According to DFT (PBEsol), Hf0.5Zr0.5O2 (polar orthorhombic Pca2₁) doped with Be on 3.12% of the cation sublattice and charge-balanced by vacancies on 1.56% of O sites (one Zr16Hf15BeO63 quasi-random supercell as a single-domain (111) film, equibiaxial strain of +2%, Voigt axes set with 1 on the long axis and 3 on the polarization vector counted from the fluorite structure) (remark: not checked against measurements) has an elastic tensor component C44 of 71 GPa, an elastic tensor component C55 of 52 GPa and an elastic tensor component C66 of 89 GPa.

At the DFT (r2SCAN) level, the asymmetric 61° grain boundary (1 -1 0 1)/(8 -3 -5 -7) in hcp Ru (remark: not checked against measurements) shows a grain boundary energy per unit area of 2.14 J m⁻².

At the DFT (r2SCAN) level, normal Zn-O bond near the interface of a-HfO2 on a-InGaZn4O7 (0.2 Å into the amorphous HfO2 from interface 1, total charge 0, reaction: among the atoms of Zn-O + H2O, a step that breaks O-Hf and O-H and forms Ga-O, Zn-O, Zn-O, O-Hf and O-H) (remark: one path at one site in one model; a more direct path may be much lower; the products have a lower arrangement; not checked against measurements) shows an energy of the transition state relative to the final state of 0.22 eV.

At the r²SCAN ΔSCF level, the Sb–vacancy pair (E center) in diamond cubic Si in No. 227 (charge -1, atom: Sb with 6 Si at 2.82 to 2.83 Å, part of the defect) (remark: such values missed their lab check, which had only other elements; the ground state's spin is unsure; one k-point can split like atoms by about 0.3 eV; less sure, as charge may have moved towards the hole) shows a Sb 3d BE shift referenced to the antimony-on-silicon defect with charge +1 of -0.89 eV and a core-hole screening contribution to the Sb 3d binding-energy shift with respect to substitutional Sb_Si with charge +1 of -0.17 eV.

At the scalar-relativistic r²SCAN level, a neutral Si atom interacting with a neutral Tl atom in vacuum (screened-to-unscreened ratio of the internuclear potential, for the lowest state found) (remark: not checked against measurements; lacks spin-orbit coupling, which matters here) shows a screening function Φ(R = 1.6 Å) of 0.000954, a screening function Φ(R = 1.8 Å) of 0.000351, a screening function Φ(R = 2 Å) of 2.4e-05, a screening function Φ(R = 2.2 Å) of -0.000195 and a screening function Φ(R = 2.4 Å) of -0.000314.

At the HISS level, a Si dangling bond (backed by two Si and one Ge, a centre of the Pb family) with B in place of the Si near the interface of SiO2 on strained Si0.5Ge0.5(001), lattice-matched in-plane to Si (0.9 Å from interface 1 on the Si0.5Ge0.5 side) (remark: one site in one model; shallow levels aren't counted) shows a stable defect charge at E_F − E_V = 0, with E_V that of Si0.5Ge0.5 of 0.00 e and a lowest-energy charge state with the Fermi level at the Si0.5Ge0.5 CBM of -1 e.

According to RPBE//r²SCAN+rVV10, the etch step (*O)2SnF2 + HF(g) + H2O(g) → (*O)SnF3···*OH + H2O(g) (HF adding across the Sn-O back bond, with H2O as the proton's relay; once the site has reacted with 1 HF; Sn in place of the reacting Si atom; the site also has a dative bond to *OH) on α-cristobalite SiO2(101) with 4.9 single silanols per nm² (1.63 nm² cell) (remark: not checked against measurements) has a reaction energy ΔE_r (free reactants → free products) of -0.45 eV.

According to HSE06 on r²SCAN geometries, an In atom (neighbours O at 2.11, 2.17, 2.23, 2.26, 2.38 and 2.61 Å; H at 1.86 Å; nearest metal Ga at 3.00 Å; 1.86 Å from the defect) at an O vacancy holding one H (charge -1; as H on metal; the missing O was bonded to 2 In and 1 Ga; nearest metals In at 1.4 Å, In at 1.9 Å, Ga at 2.2 Å, In at 3.4 Å and In at 3.4 Å) in amorphous oxide of In and Ga in the atomic ratio 2:1 (remark: such values missed their lab check, which had only other elements; a learned potential made the glass; metals trap two of the electrons, and in HSE06 such forms are almost never as stable as charge +1) has a ¹¹⁵In quadrupolar coupling constant C_Q of 249 MHz and an electric field gradient asymmetry parameter of 0.72.

According to HSE06-D3(BJ) on r²SCAN+rVV10 geometries, a free-standing h-BN monolayer with one B vacancy and one Br atom on its surface (remark: barely checked against measurements) has an E_b (most stable site, vs. free atom, positive when bound) of 2.18 eV, an energy relative to ½ Br2 (at its deepest site) of -1.03 eV and an energy relative to an adatom on the pristine sheet (at its deepest site) of -1.76 eV.

According to r²SCAN on HSE06 geometries, the Ga vacancy in zinc-blende GaAs (charge -2, spin 1/2, about C3v symmetry, nucleus: Ga with 4 As at 2.44 to 2.49 Å, 5.97 Å from the atom with the most spin, mean of 3 alike) (remark: sensitive to the k-mesh; the isotropic part lacks core polarization; in a test radical the isotropic part was over 25% off the all-electron value) has a gallium-69 contact hyperfine constant of 33.0 MHz and a b(⁶⁹Ga) (axial hf term, A∥ = a + 2b) of 5.05 MHz.

According to r²SCAN on r²SCAN+rVV10 geometries, Mg dopant on the Al sublattice at the (10-10)-plane 180° domain wall in wurtzite AlN (zigzag IDB* held planar during migration, +4% biaxial strain normal to the polar axis, one defect in charge state -1 per 94 Å² of boundary) (remark: not checked against measurements; uncorrected for its images' field, which can attract the wall) has a ΔE‡ of the domain-wall step through the defect, easier direction of 1.895 eV, an activation energy for the domain wall to step through the defect (harder direction) of 2.102 eV, a maximum cumulative energy rise as the domain wall passes the defect, easier direction of 2.184 eV and an overall energy barrier for the domain wall to pass the defect, harder direction of 2.194 eV.

At the DFT (r2SCAN) level, the Σ13 (510)[001] symmetric tilt grain boundary in fluorite CoSi2 shows a smallest distance between two Co atoms of 2.51 Å, a shortest Co-Si contact of 2.20 Å and a smallest distance between two Si atoms of 2.35 Å.